According to DFT-r2SCAN, rhombohedral Hf₂Ru₃Sb₂ (R3m, No. 160) has an ε_inf of 23.0, an ionic permittivity of 19.2, a refractive index (RI) of 4.79, a birefringence of 0.093, a below-gap reflectance of 0.429 and an electronic dipole polarizability of 26.6 Å³ per formula unit.